Simulation summary

CuMgNaH4 (space group P21/m, no. 11) by r²SCAN with spin–orbit coupling → hole-band spin splitting 0.00 meV, spin-splitting parameter α of the valence band 0.00 eV Å, magnitude of the conduction-band spin splitting 0.00 meV, k-linear conduction-band spin-splitting coefficient 0.00 eV Å
C4H2CoN2O5S (space group P21) by r²SCAN+rVV10 → electron density-of-states effective mass 16 m_0, effective density of states for electrons at T = 300 K 1.6e+21 cm⁻³, energy of the next same-spin conduction band above the lowest conduction band 0.03 eV, DOS effective mass m*_DOS (holes) 20 m_0, effective DOS Nv (T = 300 K) 2.2e+21 cm⁻³, E(VB) − E(VB−1) in the spin channel of the valence-band maximum 0.03 eV
CuPt4La2P3 (space group P-4m2, no. 115) by r²SCAN → DOS(EF) 0.43 per eV per atom
AlCuPdZr (space group P-6m2, no. 187) by r²SCAN → resistivity–mean free path product along the worst axis 23.2 ×10⁻¹⁶ Ω m²
Ga4MnMgSe8 (space group C2, no. 5) by r²SCAN+rVV10 → effective hole mass parallel to b 2.1 m_0, hole mass along an axis tilted 9° from [10−1] 3.0 m_0, hole mass along an axis tilted 9° from [101] 4.3 m_0
Ga2PtSr2 (space group C2/m, no. 12) by r²SCAN → K0 47 GPa
NiCoMo2 (space group Pmm2, no. 25) by r²SCAN (remark: metallic, and in good metals electrons carry most of the heat) → Pugh's ratio B/G 2.71, speed of longitudinal sound waves 5.97 km/s, sound velocity vT (shear mode) 2.97 km/s, average sound velocity 3.33 km/s, Debye temperature TD 423 K, minimum lattice thermal conductivity κ_min 1.2 W/mK
WPt (space group Amm2) by r²SCAN → partial DOS of W 5d states at EF per eV and W atom 0.68, partial DOS of Pt 5d states at EF per eV and Pt atom 0.32